Computed values

r2SCAN predicts that CuIr [P4/mmm] (remark: doubtful: it includes the strain energy of another functional's geometry) has a mixing enthalpy (reference states: Ir and Cu, both in space group Fm-3m) of 274.1 meV atom⁻¹.